{"compound": "PdPtGe", "space_group": "P63mc", "system": "Al substituting for Ge, 1 in 12", "method": "r²SCAN+D3(BJ)", "remark": "doubtful: it includes the strain energy of another functional's geometry", "ΔE_sub [eV]": -0.99}
{"compound": "Co2PdTi2", "space_group": "P4/mbm, no. 127", "system": "(100) facet, 13.5 Å thick film", "method": "r²SCAN+rVV10", "work function φ [eV]": 4.06}
{"compound": "BGe10Sn", "space_group": "P1, no. 1", "system": "intermediate pair", "method": "HSE06 hybrid DFT", "remark": "doubtful: it includes the strain energy of another functional's geometry", "defect–defect interaction energy (negative if attractive) [eV]": -0.026}
{"compound": "Ni3RhTa2", "space_group": "Amm2, no. 38", "method": "DFT (PBEsol)", "E_form [eV atom⁻¹]": -0.37}
{"compound": "HNaSb2Sr3", "space_group": "Immm, no. 71", "system": "(100) facet, 11.8 Å thick film", "method": "r2SCAN meta-GGA", "surface formation energy [J m-2]": 0.94}
{"compound": "CaInNSr", "space_group": "Cmcm, no. 63", "system": "(001) facet, 7.4 Å thick film", "method": "r2SCAN meta-GGA", "mean distance to the closest neighbouring atom [Å]": 2.562, "slab thickness between the outermost nuclei [Å]": 5.424, "shortest interatomic distance [Å]": 2.375}
{"compound": "Bi6MoO12", "space_group": "R-3", "system": "P substituting for O (next to 2 Bi), 1 in 24", "method": "HSE06 hybrid DFT", "net magnetic moment of the simulation cell (spin only) [μ_B]": 1, "maximum spin magnetic moment on a single atom [μ_B]": 0.504}
{"compound": "BGa4P4Sb", "system": "(11-20)-oriented film, ~8 Å thick, indexed on the ordered crystal's axes, outermost P replaced by As", "method": "HISS", "computed band gap [eV]": 1.18}
{"compound": "Mo2N3", "space_group": "Cm, no. 8", "system": "(010) facet, 4.3 Å thick film", "method": "DFT (PBEsol)", "work function φ [eV]": 3.82}
{"compound": "Cu3F2O2", "space_group": "P21/c, no. 14", "system": "(010) facet, 9.0 Å thick film", "method": "DFT (PBEsol)", "remark": "doubtful: the cell isn't fully relaxed", "computed band gap [eV]": 0.00}
{"compound": "Fe5PdPt4", "space_group": "P4/mmm, no. 123", "system": "(101) facet, 10.6 Å thick film", "method": "HSE06 hybrid DFT", "remark": "doubtful: it includes the strain energy of another functional's geometry", "surface formation energy [J m-2]": 1.91}
{"compound": "EuHgS4Sn", "space_group": "Ama2, no. 40", "method": "r2SCAN meta-GGA", "DOS near E_F (about ±0.4 eV) [states/eV per atom]": 1.194, "degree of spin polarisation around E_F [%]": 93.09, "maximum spin magnetic moment on a single atom [μ_B]": 6.877}
{"compound": "LaRhSn2", "space_group": "Cmcm, no. 63", "system": "(001) facet, 9.2 Å thick film", "method": "HSE12", "remark": "doubtful: it includes the strain energy of another functional's geometry", "surface formation energy [J m-2]": 1.08}
{"compound": "AgInSn3", "space_group": "C2/m, no. 12", "system": "(001) facet, 5.8 Å thick film", "method": "HISS", "computed band gap [eV]": 0.00}
{"compound": "ScTi2Ir9", "space_group": "P4/mmm", "system": "neutral Ti-on-Sc antisite, 48-atom cell, from the pure elements", "method": "SOGGA11", "remark": "doubtful: it includes the strain energy of another functional's geometry", "formation enthalpy [eV]": -0.74}
{"compound": "BeLi2SiTe4", "space_group": "I-4, no. 82", "system": "Li-site Na (Na_Li) (site 1 of 2), site fraction 1/8", "method": "HSE06 hybrid DFT", "remark": "doubtful: it includes the strain energy of another functional's geometry", "ΔE_sub [eV]": 0.49}
{"compound": "AgKSe", "space_group": "P4/nmm, no. 129", "system": "neutral K vacancy defect (v_K), relative to the pure elements, supercell of 24 atoms", "method": "optB88-vdW", "remark": "doubtful: it includes the strain energy of another functional's geometry", "formation enthalpy [eV]": 2.43}
{"compound": "HfAu2Zn", "space_group": "Fm-3m", "system": "(110) surface, 9.2 Å film", "method": "DFT-LDA", "work function φ [eV]": 4.44}
{"compound": "VCoGe", "space_group": "Pnma", "system": "(010) surface, 3.6 Å film", "method": "CHGNet 0.3.0 (machine-learned potential)", "surface formation energy [J m-2]": 1.19}
{"compound": "Cd3HgZn2Te6", "space_group": "P3m1", "system": "neutral Hg-on-Te antisite (site 4 of 6), 36-atom cell", "method": "r²SCANh", "computed max. energy gap near E_F [eV]": 0.462, "computed gap between the highest occupied and lowest unoccupied levels [eV]": 0.038}
{"compound": "BaCa2Mg", "space_group": "P4/mmm", "system": "(110) surface, 11.1 Å film", "method": "PET-OMAD-S (machine-learned potential)", "surface formation energy [J m-2]": 0.37}
{"compound": "AlAs4B3", "space_group": "R3m, no. 160", "system": "(11-20) facet, 3.5 Å thick film", "method": "DFT (PBEsol)", "computed band gap [eV]": 1.37}
{"compound": "ordered BeSe0.5Te0.5", "space_group": "I-42d, no. 122", "method": "HSE06 hybrid DFT", "computed band gap [eV]": 2.93}
{"compound": "Fe2PtNi", "space_group": "I4/mmm", "system": "neutral Ni vacancy, 32-atom cell", "method": "r2SCAN meta-GGA", "DOS near E_F (about ±0.4 eV) [states/eV per atom]": 0.596, "degree of spin polarisation around E_F [%]": -57.01, "net magnetic moment of the simulation cell (spin only) [μ_B]": 56.55, "maximum spin magnetic moment on a single atom [μ_B]": 3.169}
{"compound": "As2CuPtSr", "space_group": "P4/nmm, no. 129", "system": "(100) facet, 6.5 Å thick film", "method": "N12", "work function φ [eV]": 3.74}
{"compound": "BiSbSeTe2", "space_group": "R-3m, no. 166", "system": "two-dimensional (2D) nanosheet, number of layers: 3", "method": "PBEsol+D3", "computed smallest direct gap [eV]": 0.350}
{"compound": "C4NbTa4", "space_group": "I4/m, no. 87", "system": "(001) facet, 8.9 Å thick film", "method": "r2SCAN meta-GGA", "work function φ [eV]": 3.69}
{"compound": "Co2HfZn2Zr", "space_group": "Pm, no. 6", "method": "MS-PBEl", "remark": "doubtful: it includes the strain energy of another functional's geometry", "mixing enthalpy with respect to Cmcm ZrCoZn and Cmcm HfCoZn [meV per atom]": 1.330}
{"compound": "Ni3O8V2", "space_group": "Cmce, no. 64", "system": "O-site F (F_O) (site 2 of 3), site fraction 1/16", "method": "r2SCAN meta-GGA", "remark": "doubtful", "ΔE_sub [eV]": -0.20}
{"compound": "PtY2", "space_group": "Pnma, no. 62", "system": "(001) facet, 4.4 Å thick film", "method": "HSE06 hybrid DFT", "computed band gap [eV]": 0.00}
{"compound": "Cu2PtRh", "space_group": "R3m, no. 160", "system": "(11-20) facet, 6.6 Å thick film", "method": "r2SCAN meta-GGA", "surface formation energy [J m-2]": 2.08}
{"compound": "Rh4Ru", "space_group": "C2/m, no. 12", "system": "neutral Rh vacancy defect (v_Rh), supercell of 30 atoms, under rhodium-rich conditions", "method": "r2SCAN meta-GGA", "formation enthalpy [eV]": 1.98}